ωB97M-V//r²SCAN+rVV10 run on SiO2(101) surface (α-cristobalite) bearing 4.9 OH/nm² as single silanols, reaction Hf-O-H* + ZrCl4 → Hf-O-ZrCl3* + HCl (next cycle's ligand exchange; following O-H* + HfCl4 → O-HfCl3* + HCl and then O-HfCl3* + H2O → O-HfCl2(OH)* + HCl and then O-HfCl2(OH)* + H2O → O-HfCl(OH)2* + HCl and then O-HfCl(OH)2* + H2O → O-Hf(OH)3* + HCl; the grafted Hf is bonded to one O and one OH of the surface), lateral cell area of 1.63 nm² (remark: not checked against measurements) finished: pre-reaction adsorption energy, negative when bound = -2.11 eV